First-principles data

Experimentally, SnSO4 (Pnma) has a density of 4.18 g/cm³ (given as specific gravity). With r2SCAN, we obtain for SnSO4 (Pnma) a ρ of 3.99 g/cm^3, a decomposition energy ΔEd (compound minus competing phases) of 45 meV atom⁻¹ and a cohesive energy per atom of 4.39 eV/atom.
Calculations on Al3RuO6 (R32) with r2SCAN yield a ρ of 5.13 g/cm^3, a decomposition energy ΔEd (compound minus competing phases) of 72 meV atom⁻¹ and a cohesive energy per atom of 6.09 eV/atom.
Experiment gives Tc3Si (phase not stated) a density of 9.822 g/cm³ (X-ray). With r2SCAN, we obtain for Tc3Si (Fm-3m) a ρ of 9.71 g/cm^3, a decomposition energy ΔEd (compound minus competing phases) of 142 meV atom⁻¹, a cohesive energy per atom of 6.03 eV/atom and a N(EF) of 1.04 per eV per atom.
Calculations on Li3Zn2Be2Al3S10 (P2_1) with r2SCAN yield a ρ of 2.57 g/cm^3, a decomposition energy ΔEd (compound minus competing phases) of 22 meV atom⁻¹ and a cohesive energy per atom of 4.08 eV/atom.
Calculations on TiVCo2SnBi (P-4m2) with r2SCAN yield a ρ of 8.91 g/cm^3, a decomposition energy ΔEd (compound minus competing phases) of 109 meV atom⁻¹ and a cohesive energy per atom of 4.22 eV/atom.
With r2SCAN, we obtain for Rb8AuMo8Sb7O48 (C2) a ρ of 4.94 g/cm^3, a decomposition energy ΔEd (compound minus competing phases) of 24 meV atom⁻¹ and a cohesive energy per atom of 4.75 eV/atom.
With r2SCAN, we obtain for Mn15Co21Zn2 (P-1) a ρ of 8.18 g/cm^3, a decomposition energy ΔEd (compound minus competing phases) of 68 meV atom⁻¹, a cohesive energy per atom of 4.06 eV/atom and a N(EF) of 0.64 per eV per atom.
With r2SCAN+rVV10, we obtain for MgIn2Se4 (Fd-3m) a ρ of 5.26 g/cm^3, a decomposition energy ΔEd (compound minus competing phases) of 10 meV atom⁻¹ and a cohesive energy per atom of 3.47 eV/atom.
With r2SCAN+rVV10, we obtain for CsSc6In7Te14 (R-3) a ρ of 5.74 g/cm^3, a cohesive energy per atom of 3.75 eV/atom and a N(EF) of 0.348 per eV per atom.
With r2SCAN, we obtain for Zr15WO9N16 (R3) a ρ of 6.13 g/cm^3 and a cohesive energy per atom of 7.09 eV/atom.
Calculations on Ca2Y7Pd6 (R3) with r2SCAN yield a ρ of 6.02 g/cm^3, a decomposition energy ΔEd (compound minus competing phases) of 36 meV atom⁻¹, a cohesive energy per atom of 4.54 eV/atom and a N(EF) of 0.92 per eV per atom.
With r2SCAN+rVV10, we obtain for MgZn3 (P63/mmc) a ρ of 5.96 g/cm^3, a decomposition energy ΔEd (compound minus competing phases) of 70 meV atom⁻¹, a cohesive energy per atom of 1.77 eV/atom and a N(EF) of 0.23 per eV per atom.
With r2SCAN+rVV10, we obtain for HfTe8 (R-3) a ρ of 6.62 g/cm^3, a decomposition energy ΔEd (compound minus competing phases) of 76 meV atom⁻¹ and a cohesive energy per atom of 3.23 eV/atom.
Calculations on Sc3Ru5Si (R-3m) with r2SCAN yield a ρ of 7.76 g/cm^3, a cohesive energy per atom of 5.90 eV/atom and a N(EF) of 0.688 per eV per atom.
With r2SCAN+rVV10, we obtain for Ag12Cd12Ga11CmTe36 (Cm) a ρ of 5.98 g/cm^3, a decomposition energy ΔEd (compound minus competing phases) of 36 meV atom⁻¹ and a cohesive energy per atom of 2.90 eV/atom.
Calculations on InHf29N40 (Cm) with r2SCAN yield a ρ of 10.55 g/cm^3, a decomposition energy ΔEd (compound minus competing phases) of 36 meV atom⁻¹, a cohesive energy per atom of 7.19 eV/atom and a N(EF) of 0.16 per eV per atom.
With r2SCAN+U, we obtain for Ni3Mn3V4O16 (C2) a ρ of 4.54 g/cm^3 and a decomposition energy ΔEd (compound minus competing phases) of 2 meV atom⁻¹.
With r2SCAN, we obtain for Cs5Ge3 (P1) a ρ of 2.94 g/cm^3, a decomposition energy ΔEd (compound minus competing phases) of 32 meV atom⁻¹, a cohesive energy per atom of 2.09 eV/atom and a N(EF) of 0.16 per eV per atom.
With r2SCAN, we obtain for Ba3In2O6 (R-3c) a ρ of 6.67 g/cm^3, a decomposition energy ΔEd (compound minus competing phases) of -34 meV atom⁻¹ and a cohesive energy per atom of 4.97 eV/atom.
Calculations on Hf3TaMo4C8 (P2/m) with r2SCAN yield a ρ of 11.23 g/cm^3, a decomposition energy ΔEd (compound minus competing phases) of 38 meV atom⁻¹, a cohesive energy per atom of 7.46 eV/atom and a N(EF) of 0.18 per eV per atom.
In the lab, ZnV2O6 (C2) shows a density of 4.38 g/cm³ (single crystal, X-ray density). Calculations on brannerite-type ZnV2O6 (C2/m) with r2SCAN yield a ρ of 4.36 g/cm^3, a decomposition energy ΔEd (compound minus competing phases) of 5 meV atom⁻¹ and a cohesive energy per atom of 5.43 eV/atom.
With r2SCAN, we obtain for RbNaHo2O4 (P-6m2) a ρ of 6.84 g/cm^3.
Calculations on SrPtO3 (Pnma) with r2SCAN+rVV10 yield a ρ of 8.03 g/cm^3, a decomposition energy ΔEd (compound minus competing phases) of 29 meV atom⁻¹ and a cohesive energy per atom of 5.07 eV/atom.
Calculations on ScCoGe (I4/mmm) with r2SCAN yield a ρ of 6.07 g/cm^3, a decomposition energy ΔEd (compound minus competing phases) of 50 meV atom⁻¹, a cohesive energy per atom of 4.85 eV/atom and a N(EF) of 0.33 per eV per atom.